crystal, symmetry, functional, result
Ga10 O20 Pd1 Sr3, C2/m, r2SCAN shifted to the HSE06 gap, refractive index n (λ → ∞) 1.85; high-frequency dielectric constant 3.43; optical constant n at 589 nm 1.89; long-wavelength Δn 0.070; birefringence Δn at 589 nm 0.080; Abbe number Vd 30
Cs2 F6 Ir1 Na1, R-3m, r2SCAN shifted to the HSE06 gap, refractive index n (λ → ∞) 1.57; high-frequency dielectric constant 2.45; optical constant n at 589 nm 1.58; long-wavelength Δn 0.003; birefringence Δn at 589 nm 0.004; Abbe number Vd 74
Bi1 La3 O7, Cmcm, r2SCAN shifted to the HSE06 gap, refractive index n (λ → ∞) 2.08; high-frequency dielectric constant 4.33; optical constant n at 589 nm 2.15; long-wavelength Δn 0.024; birefringence Δn at 589 nm 0.037; Abbe number Vd 21
B4 Ba7 Se13, C2/c, r2SCAN+rVV10 shifted to the HSE06 gap, refractive index n (λ → ∞) 2.29; high-frequency dielectric constant 5.24; optical constant n at 589 nm 2.42; long-wavelength Δn 0.068; birefringence Δn at 589 nm 0.075; Abbe number Vd 12
Ac1 K2 Se4 Y1, P2/m, r2SCAN+rVV10 shifted to the HSE06 gap, refractive index n (λ → ∞) 2.22; high-frequency dielectric constant 4.93; optical constant n at 589 nm 2.35; long-wavelength Δn 0.116; birefringence Δn at 589 nm 0.156; Abbe number Vd 12
Er1 K1 O8 S2, P21/c, r2SCAN shifted to the HSE06 gap, refractive index n (λ → ∞) 1.63; high-frequency dielectric constant 2.66; optical constant n at 589 nm 1.64; long-wavelength Δn 0.021; birefringence Δn at 589 nm 0.022; Abbe number Vd 79
Cs2RuO2F4, C2/m, r2SCAN shifted to the HSE06 gap, refractive index n (λ → ∞) 1.80; high-frequency dielectric constant 3.25; optical constant n at 589 nm 1.86; long-wavelength Δn 0.525; birefringence Δn at 589 nm 0.608; Abbe number Vd 19
Am1 Cr2 F12, P-1, r2SCAN+U+rVV10 shifted to the HSE06 gap, refractive index n (λ → ∞) 1.86; high-frequency dielectric constant 3.47; long-wavelength Δn 0.335; birefringence Δn at 589 nm 1.124; optical absorption edge at 1 μm⁻¹ (direct transitions only) 1.90 eV; calculated absorption onset relative to the band gap 0.04 eV
Ge3 La6 S14, P3, r2SCAN shifted to the HSE06 gap, refractive index n (λ → ∞) 2.63; high-frequency dielectric constant 6.92; optical constant n at 589 nm 2.87; long-wavelength Δn 0.004; birefringence Δn at 589 nm 0.018; optical absorption edge at 1 μm⁻¹ (direct transitions only) 2.23 eV
Ba2LaGaS5, Cmc21, r2SCAN+rVV10 shifted to the HSE06 gap, refractive index n (λ → ∞) 2.27; high-frequency dielectric constant 5.17; optical constant n at 589 nm 2.39; long-wavelength Δn 0.060; birefringence Δn at 589 nm 0.071; optical absorption edge at 1 μm⁻¹ (direct transitions only) 2.64 eV
C12H18MoN6O3, R-3, r2SCAN+rVV10 shifted to the HSE06 gap, refractive index n (λ → ∞) 1.79; high-frequency dielectric constant 3.21; optical constant n at 589 nm 1.83; long-wavelength Δn 0.095; birefringence Δn at 589 nm 0.106; Abbe number Vd 30
Cl4 I1 K1, I4/mcm, r2SCAN+rVV10 shifted to the HSE06 gap, refractive index n (λ → ∞) 2.02; high-frequency dielectric constant 4.08; optical constant n at 589 nm 2.14; long-wavelength Δn 0.286; birefringence Δn at 589 nm 0.346; Abbe number Vd 11
As1 Cs2 H1, Cmcm, r2SCAN+rVV10 shifted to the HSE06 gap, refractive index n (λ → ∞) 2.02; high-frequency dielectric constant 4.08; optical constant n at 589 nm 2.37; long-wavelength Δn 0.134; birefringence Δn at 589 nm 0.388; optical absorption edge at 1 μm⁻¹ (direct transitions only) 2.20 eV
Ag2 Ge1 Se4 Sr1, I222, r2SCAN+rVV10 shifted to the HSE06 gap, refractive index n (λ → ∞) 2.70; high-frequency dielectric constant 7.29; optical constant n at 589 nm 3.00; long-wavelength Δn 0.248; birefringence Δn at 589 nm 0.336; optical absorption edge at 1 μm⁻¹ (direct transitions only) 1.96 eV
Al1 Cr5 Se8, F-43m, r2SCAN shifted to the HSE06 gap, refractive index n (λ → ∞) 3.48; high-frequency dielectric constant 12.1; optical constant n at 589 nm 2.62; optical absorption edge at 1 μm⁻¹ (direct transitions only) 1.27 eV; calculated absorption onset relative to the band gap 0.41 eV; optical absorption edge at 10 μm⁻¹ (direct transitions only) 1.30 eV
Bi1 K3 Ni2 O6, C2/m, r2SCAN+U shifted to the HSE06 gap, refractive index n (λ → ∞) 1.99; high-frequency dielectric constant 3.95; optical constant n at 589 nm 2.05; long-wavelength Δn 0.137; birefringence Δn at 589 nm 0.163; Abbe number Vd 19